DFT results

We ran RPBE on ordered Sc-for-In substitution (1 per 8 In sites) in InP (space group F-43m, cubic) (In$_7$ScP$_8$ (F-43m), uncharged cell, stretched in the [111] direction with all other strains free to relax) and found that its tensile Cauchy stress σ at a strain of 1% is 0.85 GPa, its tensile Cauchy stress σ at a strain of 2.5% is 2.12 GPa, its tensile Cauchy stress σ at a strain of 5% is 4.16 GPa, its tensile Cauchy stress σ at a strain of 7.5% is 6.02 GPa, its tensile Cauchy stress σ at a strain of 10% is 7.57 GPa and its tensile Cauchy stress σ at a strain of 12.5% is 8.70 GPa.